Calculated properties

In2Se2S (I41md) by HSE -> computed E_g (direct) 2.35 eV, computed band gap with SOC 2.28 eV
ErCu3S3 (R-3) by HSE (remark: 4f levels left out) -> computed E_g (direct) 2.53 eV
Ba3W2O9 (R-3c) by HSE -> computed E_g (direct) 5.07 eV
Sc3NSe3 (Pnma) by HSE -> computed E_g (direct) 1.80 eV, computed band gap with SOC 1.69 eV, D_calc 4.61 g/cc, decomposition energy (negative if stable) 104 meV atom⁻¹